DFT results

| formula | system | theory | remark | induced polarization along the film normal at E = 1 MV/cm (softer bias polarity) [μC/cm²] | energy-storage density W at 1 MV/cm normal to the film in the softer sense [J/cm³] |
|---|---|---|---|---|---|
| rutile TiO2 with 2 Y for Ti and 1 O vacancy in 8 formula units | lowest arrangement found, (101) film clamped to the lattice of SnO2, space group P1, the ideal rutile cell's axes, single domain at 0 K and fixed strain | r2SCAN+rVV10 with PBEsol's Born charges and ε∞ | this method missed its lab check; r2SCAN+rVV10 missed a lab check of how strain shifts anatase's soft mode; undoped rutile TiO2 comes out much too soft | 3.42 | 1.70 |
| perovskite BaTiO3 | (111) film at 0% biaxial strain, space group Cm, pseudocubic axes a ≤ b ≤ c, single domain at 0 K and fixed strain | r2SCAN+rVV10 with PBEsol's Born charges and ε∞ | this method missed its lab check; functionals give different space groups; the cell is polar, so this may be a frozen ferroelectric's response; r2SCAN+rVV10 missed a lab check of how strain shifts anatase's soft mode | 5.85 | 3.09 |
| (Al + Ta)-doped rutile TiO2 (8-f.u. cell, Ti sites substituted with 1 Al and 1 Ta) | most stable configuration found, (001)-oriented film, -2% in-plane biaxial strain, Cm symmetry, axes of the ideal rutile cell, a ≤ b, monodomain, fixed strain, 0 K | LDA | the same calculation in r2SCAN+rVV10 missed its lab check; the cell is polar, so this may be a frozen ferroelectric's response; r2SCAN+rVV10 missed a lab check of how strain shifts anatase's soft mode; undoped rutile TiO2 comes out much too soft | 7.43 | 3.71 |
| perovskite SrTiO3 with 1 Hf for Ti in 4 formula units | (110) film at +2% biaxial strain, space group P1, pseudocubic axes a ≤ b, single domain at 0 K and fixed strain | LDA | the same calculation in r2SCAN+rVV10 missed its lab check; for one orientation of the dopants; seems to include a switch that may be irreversible; the cell is polar, so this may be a frozen ferroelectric's response; r2SCAN+rVV10 missed a lab check of how strain shifts anatase's soft mode; omits the quantum motion that keeps real SrTiO3 non-polar | 15.31 | 8.23 |
| La/Al co-doped SrTiO3 perovskite (1 La replacing Sr and 1 Al replacing Ti per 4 f.u.) | lowest arrangement found, (111) film at +2% biaxial strain, space group P1, pseudocubic axes a ≤ b ≤ c, single domain at 0 K and fixed strain | LDA | the same calculation in r2SCAN+rVV10 missed its lab check; functionals disagree on how polar it is; for one orientation of the dopants; the cell is polar, so this may be a frozen ferroelectric's response; r2SCAN+rVV10 missed a lab check of how strain shifts anatase's soft mode; omits the quantum motion that keeps real SrTiO3 non-polar | 11.55 | 4.92 |
| oxygen-deficient Al-doped rutile TiO2 (2 Ti-site Al and 1 O vacancy in 16 f.u.) | lowest arrangement found, (100) film at -1% biaxial strain, space group Cm, the ideal rutile cell's axes, single domain at 0 K and fixed strain | PBEsol | the same calculation in r2SCAN+rVV10 missed its lab check; the rutile cell can't hold a distortion that may lower it; the cell is polar, so this may be a frozen ferroelectric's response; r2SCAN+rVV10 missed a lab check of how strain shifts anatase's soft mode; undoped rutile TiO2 comes out much too soft | 9.44 | 4.20 |
| Be-alloyed rock-salt MgO containing 1 Be in place of Mg per 16 formula units | (111)-oriented film under 0% biaxial strain, space group R3m, pseudocubic axes with a ≤ b ≤ c, single domain, 0 K, constant strain | r2SCAN+rVV10 with PBEsol's Born charges and ε∞ | not checked against measurements; r2SCAN+rVV10 missed a lab check of how strain shifts anatase's soft mode; r2SCAN+rVV10 misses the rise in permittivity seen in real (Be,Mg)O films | 0.77 | 0.39 |
| rutile TiO2 with 2 Al for Ti and 1 O vacancy in 16 formula units | lowest arrangement found, (100) film clamped to the lattice of RuO2, space group P1, the ideal rutile cell's axes, single domain at 0 K and fixed strain | PBEsol | the same calculation in r2SCAN+rVV10 missed its lab check; the rutile cell can't hold a distortion that may lower it; the cell is polar, so this may be a frozen ferroelectric's response; r2SCAN+rVV10 missed a lab check of how strain shifts anatase's soft mode; undoped rutile TiO2 comes out much too soft | 6.49 | 3.20 |
| rutile TiO2 with 1 Ge for Ti in 8 formula units | (110) film clamped to the lattice of SnO2, space group P1, the ideal rutile cell's axes a ≤ b, single domain at 0 K and fixed strain | PBEsol | the same calculation in r2SCAN+rVV10 missed its lab check; for one orientation of the dopants; the cell is polar, so this may be a frozen ferroelectric's response; r2SCAN+rVV10 missed a lab check of how strain shifts anatase's soft mode; undoped rutile TiO2 comes out much too soft | 6.23 | 3.23 |
| oxygen-deficient Ga-doped rutile TiO2 (2 Ti-site Ga and 1 O vacancy in 8 f.u.) | (101) layer lattice-matched by strain to RuO2, lowest in energy of the arrangements tried, space group P1, parent rutile cell axes, single domain under constant strain at 0 K | LDA | the same calculation in r2SCAN+rVV10 missed its lab check; for one orientation of the dopants; r2SCAN+rVV10 missed a lab check of how strain shifts anatase's soft mode; undoped rutile TiO2 comes out much too soft | 6.89 | 3.45 |
| perovskite SrTiO3 | (110) film at -1% biaxial strain, space group Cm, pseudocubic axes a ≤ b, single domain at 0 K and fixed strain | PBEsol | the same calculation in r2SCAN+rVV10 missed its lab check; functionals disagree on whether it's polar; seems to include a switch that may be irreversible; the cell is polar, so this may be a frozen ferroelectric's response; its symmetry isn't settled; r2SCAN+rVV10 missed a lab check of how strain shifts anatase's soft mode; omits the quantum motion that keeps real SrTiO3 non-polar | 35.83 | 4.86 |
| oxygen-deficient Al-doped rutile TiO2 (2 Ti-site Al and 1 O vacancy in 8 f.u.) | -1% biaxially strained (100) film, most stable arrangement identified, space group P1, axes as in ideal rutile, single-domain state at constant strain and 0 K | PBEsol | the same calculation in r2SCAN+rVV10 missed its lab check; r2SCAN+rVV10 missed a lab check of how strain shifts anatase's soft mode; undoped rutile TiO2 comes out much too soft | 2.63 | 1.33 |